Computed values

| crystal | space group | theory | result |
|---|---|---|---|
| RuNiTe₄ | P2₁/c | r²SCAN+rVV10 | density ρ 8.30 g/cc; energy above the convex hull of competing phases 45 meV atom⁻¹; cohesive energy of the solid 3.89 eV atom⁻¹; DOS at E_F 0.11 per eV per atom |
| Sc3C2Br | P-3m1 | r²SCAN | density ρ 4.18 g/cc; energy above the convex hull of competing phases -57 meV atom⁻¹; cohesive energy of the solid 5.83 eV atom⁻¹ |
| Lu3RuC | P4/mmm | r²SCAN | density ρ 11.17 g/cc; energy above the convex hull of competing phases 47 meV atom⁻¹; cohesive energy of the solid 5.78 eV atom⁻¹; DOS at E_F 0.43 per eV per atom |
| In₄AgLi₃S₈ | P-4 | r²SCAN | density ρ 3.76 g/cc; energy above the convex hull of competing phases 2 meV atom⁻¹; cohesive energy of the solid 3.55 eV atom⁻¹ |
| Bi₁₆YGdAs₆Te₁₈ | P1 | r²SCAN+rVV10 | density ρ 7.53 g/cc; cohesive energy of the solid 2.97 eV atom⁻¹ |
| BaZn2O3 | Immm | r²SCAN | density ρ 6.59 g/cc; energy above the convex hull of competing phases 23 meV atom⁻¹; cohesive energy of the solid 4.28 eV atom⁻¹ |
| Ca2Ru2Al2B | I4/mmm | r²SCAN | density ρ 4.24 g/cc; energy above the convex hull of competing phases 16 meV atom⁻¹; cohesive energy of the solid 4.79 eV atom⁻¹; DOS at E_F 0.45 per eV per atom |
| Y₃Si₄ | Cmcm | r²SCAN | density ρ 4.37 g/cc; energy above the convex hull of competing phases 43 meV atom⁻¹; cohesive energy of the solid 5.19 eV atom⁻¹; DOS at E_F 0.29 per eV per atom |
| NbLu₃O₇ | P1 | r²SCAN | density ρ 8.82 g/cc; energy above the convex hull of competing phases 24 meV atom⁻¹; cohesive energy of the solid 7.17 eV atom⁻¹ |
| W₈HgCu₆CaO₃₂ | C2 | r²SCAN+U | density ρ 7.88 g/cc; energy above the convex hull of competing phases 26 meV atom⁻¹ |
| In₁₂Tl₂Mg₅Si₅Sb₄P₂₀ | I-42m | r²SCAN | density ρ 4.28 g/cc; cohesive energy of the solid 3.35 eV atom⁻¹ |
| Hf₇Pt₂N₆ | R-3m | r²SCAN | density ρ 14.76 g/cc; energy above the convex hull of competing phases 126 meV atom⁻¹; cohesive energy of the solid 7.29 eV atom⁻¹; DOS at E_F 0.37 per eV per atom |